Computed values

Compound & Space group & Case & Functional & Remark & Bulk modulus [GPa] \\
\hline
TiCr2AlC2 & P63/mmc & - & HSE06 & doubtful & 162 \\
SrZrTeO6 & P312 & - & PBEsol & - & 92 \\
Ni5AuIn2 & I4/mmm & on the lattice of CoNi5In2 & r2SCAN & - & 223 \\
ZrHfSnTe6 & P3m1 & - & r2SCAN+rVV10 & - & 27 \\
Zn2PAs3 & Cmc21 & - & PET-OMAD-S (machine-learned potential) & - & 67 \\
Ni2Cu2Sn3 & Amm2 & - & r2SCAN & - & 94 \\
Nb5Ni2 & I4/mmm & at the lattice parameters of Nb5Pd2 & MACE-MPA-0 (machine-learned potential) & - & 123 \\
BeHg3SeTe3 & Amm2 & - & PBEsol & - & 47 \\
RbPbBi & P63mc & - & PBEsol & - & 19 \\
V7Cu & Im-3m & - & PBEsol & - & 196 \\
MgPdGa & I4mm & - & PET-OMat-S (machine-learned potential) & - & 84 \\
InAl5As3Bi3 & P3m1 & at the lattice parameters of InAl5As3Sb3 & MACE-MPA-0 (machine-learned potential) & - & 67 \\
Ga2AlSb2P & Imm2 & - & PET-MAD-S 1.6 (machine-learned potential) & - & 59 \\
Ni4Au2Ag3 & C2/m & - & EAM (force field) & - & 137 \\
LiFeC2O6 & R-3 & - & PBEsol & not the ground state & 73 \\
Ti3Mo2Al & P4/mmm & - & MACE-MPA-0 (machine-learned potential) & - & 144 \\